MoReS2Se2 [P1], neutral sulfur self-interstitial (S_i), 24-atom supercell
functional: PBE+D3(BJ)
remark: doubtful: the cells may differ in a second way, such as a distortion that only some of them made, so their differences needn't come from the stated change
largest shift of a host atom: 0.420 Å